Simulation summary

r2SCAN meta-GGA run on keatite (silicon dioxide), uniaxially strained by -1.5% along [001] finished: effective mass of electrons = 0.53 mₑ; vs observed: SiO2 (amorphous): electron mass 0.5 m_e (film, tunnelling effective mass, thermally grown thin oxide, Fowler-Nordheim tunnelling)
HSE06 hybrid DFT run on W3Co2Al3 (P-62m) finished: E_f = 0.24 eV/atom